Computed values

DFT (r2SCAN) predicts that substitutional tin neighboring the hydrogen interstitial in carbon (No. 227) (charge +1, nearly C3v symmetry, atom: the defect's H, with 1 C as neighbours) has an on-site force constant along the stiffest axis (all other atoms fixed) of 38.3 eV/Å², an on-site force constant along the intermediate principal axis (all other atoms fixed) of 6.77 eV/Å², an on-site force constant along the softest direction (all other atoms fixed) of 6.28 eV/Å² and a H − D isotopic difference in harmonic zero-point vibrational energy (ZPVE) of 104 meV.